First-principles data

Task: estimate the optB88-vdW//rev-vdW-DF2 result for IrH(CO) adsorbed on Ir(111) (remark: the same calculation in rev-vdW-DF2 missed its lab check).
Answer: reaction energy to form it from solid iridium and gaseous CH4, H2O and H2 1.51 eV

Task: estimate the HSE06 (relaxed in HSE06) result for self-trapped holes (a peroxide at charge +2) in amorphous In-Ga-Zn oxide (In:Ga:Zn = 2:1:3) (on atoms within a few Å of an O site at the top of the valence band, originally bonded to Zn at 1.93 Å, Zn at 1.95 Å, Zn at 2.00 Å, In at 2.52 Å, Fermi level at the conduction band minimum, against the perfect film) (remark: a learned potential made the glass; not checked against measurements, and a related check on crystals missed; one site in one model).
Answer: formation energy in charge state +2 2.75 eV

Task: estimate the r2SCAN+rVV10//rev-vdW-DF2 result for TiBr2 adsorbed on the N/Ti-terminated TiN(100) surface (remark: the same calculation in rev-vdW-DF2 missed its lab check).
Answer: E_form (ref. Ti(s), HBr(g), H2(g)) -4.24 eV

Q: What does rev-vdW-DF2 give for CH3C(O)CHC(CH2)O adsorbed on Mo(111) (remark: this method missed its lab check)?
A: The formation energy E_f with respect to gaseous CH4, H2O and H2 is 2.47 eV.

Q: What does rev-vdW-DF2 give for SiI on the Mo/Si-terminated (110) surface of tetragonal MoSi2 (remark: this method missed its lab check)?
A: The formation energy E_f with respect to gaseous SiH4, HI and H2 is -1.94 eV.

Task: estimate the rev-vdW-DF2 result for SiHBr(ads) on Si-terminated WSi2(112), tetragonal phase (remark: this method missed its lab check; the surface itself rearranges).
Answer: formation energy E_f with respect to gaseous SiH4, HBr and H2 -1.59 eV

Task: estimate the r2SCAN result for Si_C near the interface of SiO2 with the polar (0001) and (000-1) faces of 4H-SiC (3.0 Å into the 4H-SiC from interface 2, the C face, (000-1), of 4H-SiC against SiO2, at a site bonded to 4 Si, Fermi level at the VBM of 4H-SiC, against Si and graphite) (remark: one site in one model; not checked against measurements).
Answer: defect formation energy in charge state +1 3.21 eV, defect formation energy in charge state 0 3.33 eV, defect formation energy in charge state -1 6.22 eV and defect formation energy in charge state -2 8.84 eV

Q: What does RPBE//rev-vdW-DF2 give for CH adsorbed on the Al/Rh-terminated RhAl(110) surface (remark: the same calculation in rev-vdW-DF2 missed its lab check)?
A: The E_f (vs. CH4(g), H2(g)) is 2.19 eV.

Q: What does DD-PBE0 give for N occupying the oxygen site in amorphous 3:1:1 In-Ga-Zn oxide (O site with bonds to Zn (1.91, 1.94 Å) and In (2.10 Å) before defect formation, ε_F at the CBM, μ = ½E(N2) and ½E(O2)) (remark: a learned potential made the glass; not checked against measurements, and a related check on crystals missed; a single hole may be bound too weakly; one site in one model; may include the glass's own relaxation)?
A: The formation energy in charge state 0 is 4.36 eV.

Q: What does HISS give for F occupying the oxygen site in amorphous 1:3:2 In-Ga-Zn oxide (O site with bonds to Ga (1.82, 1.83 Å) and Zn (1.99 Å) before defect formation, ε_F at the CBM, μ = ½E(F2) and ½E(O2)) (remark: a learned potential made the glass; not checked against measurements; one site in one model; the ion has left its site, so it's more like an interstitial near a neutral vacancy)?
A: The formation energy in charge state -1 is 0.41 eV.

Task: estimate the optB88-vdW//rev-vdW-DF2 result for CH2C(C)CH on O-precovered Ru(0001) (3.9 O/nm²) (slab area 1.02 × 10⁻¹⁴ cm² per cell) (remark: the same calculation in rev-vdW-DF2 missed its lab check on clean surfaces).
Answer: E_f (vs. CH4(g), H2(g)) 4.81 eV and coverage-induced change in adsorption energy from the clean surface (positive if weaker) 0.74 eV

Task: estimate the RPBE//rev-vdW-DF2 result for atomic N adsorbed on Sc/Si-terminated ScSi(010) (axes c < a < b) (remark: the same calculation in rev-vdW-DF2 missed its lab check).
Answer: E_f (vs. NH3(g), H2(g)) 0.36 eV

Q: What does RPBE//rev-vdW-DF2 give for Al(CH3)2ClI* on Al-terminated Al3Ti(110) (remark: the same calculation in rev-vdW-DF2 missed its lab check)?
A: The formation energy (reference states: Al(s), CH4(g), HCl(g), HI(g), H2(g)) is -1.37 eV.

Task: estimate the r2SCAN+rVV10//rev-vdW-DF2 result for SiIN(C(CH3)(NCH3))(CH3) adsorbed on Si-terminated CoSi2(111) (remark: the same calculation in rev-vdW-DF2 missed its lab check).
Answer: formation energy referenced to gas-phase CH4, NH3, SiH4, HI and H2 1.55 eV

Q: What does HISS give for zinc on the hafnium site near the interface of a-HfO2 on a-InGaZn4O7 (4.7 Å into the amorphous HfO2 from interface 1, at a site bonded to 7 O, Fermi level at the VBM of amorphous InGaZn4O7, against hcp Zn and hcp Hf) (remark: one site in one model; a hybrid's energy for a metal is a doubtful reference; not checked against measurements)?
A: The defect formation energy in charge state 0 is 9.10 eV.

Task: estimate the HSE06 result for F occupying the oxygen site in amorphous 1:1:2 In-Ga-Zn oxide (E_F = E_CBM, chemical potentials from ½F2 and ½O2, O site with bonds of 1.92 Å to Ga, 1.94 and 2.03 Å to Zn and 2.20 Å to In before substitution) (remark: a learned potential made the glass; not checked against measurements; one site in one model).
Answer: formation energy in charge state +1 -0.61 eV

Q: What does HSE06 give for interstitial H atom in the vicinity of the a-HfO2/a-In3GaZn2O8 interface (depth 0.1 Å from interface 2 into amorphous HfO2, bonded to 1 O (charge +1), to 1 Hf + 1 In (charge -1), E_F at VBM(a-In3GaZn2O8), relative to gas-phase H2 molecules) (remark: one site in one model; its depth differs with its charge; not checked against measurements)?
A: The defect formation energy in charge state -1 is 3.81 eV.

Q: What does optB88-vdW//rev-vdW-DF2 give for C2H5/Ni(111) (remark: the same calculation in rev-vdW-DF2 missed its lab check)?
A: The E_f (vs. CH4(g), H2(g)) is 1.11 eV.

Q: What does HSE06 give for an interstitial N2 molecule in amorphous In-Ga-Zn oxide (In:Ga:Zn = 2:2:1) (at a site beside a void where it rests at charge 0 as an N2 molecule, with N bonded to no metal, and N bonded to no metal, Fermi level at the conduction band minimum, against N2 gas) (remark: a learned potential made the glass; not checked against measurements; without dispersion; one site in one model)?
A: The formation energy in charge state 0 is 0.34 eV.

Task: estimate the PBEsol on r2SCAN geometries result for V_Ir[0] in IrO2 (P4_2/mnm) (chemical-potential range limited by precipitation of the pure elements or by vacancies forming spontaneously, without other compounds as competing phases) (remark: not checked against measurements).
Answer: defect formation energy (Ir-rich) 2.99 eV and defect formation energy (O-rich) 0.34 eV

Q: What does HSE06 give for substitutional Cl at the O site in amorphous InGaZnO4 quenched at 270 K/ps (for E_F at the conduction band minimum and ½Cl2 and ½O2 reservoirs, at the oxygen site formerly bound to gallium at 1.90 and 2.04 Å and indium at 2.12 and 2.30 Å) (remark: a learned potential made the glass; not checked against measurements; one site in one model; includes a lasting rearrangement of the glass)?
A: The formation energy in charge state +1 is 2.28 eV.

Q: What does r2SCAN+rVV10//rev-vdW-DF2 give for NH2 adsorbed on the N termination of epsilon-TaN(10-11) (remark: the same calculation in rev-vdW-DF2 missed its lab check)?
A: The E_f (vs. NH3(g), H2(g)) is -2.09 eV.

Q: What does optB88-vdW//rev-vdW-DF2 give for CNH/Co(0001) (remark: the same calculation in rev-vdW-DF2 missed its lab check)?
A: The formation energy E_f with respect to gaseous CH4, NH3 and H2 is 1.74 eV.

Task: estimate the DD-PBE0 result for nitrogen substituting for oxygen in amorphous indium zinc oxide with In:Zn = 1:1 (original O coordination: 2 Zn at 1.95 and 2.08 Å, 2 In at 2.07 and 2.14 Å, electron chemical potential at the CBM, referred to half a molecule each of N2 and O2) (remark: a learned potential made the glass; not checked against measurements, and a related check on crystals missed; one site in one model).
Answer: formation energy in charge state +1 6.20 eV and formation energy in charge state -1 3.73 eV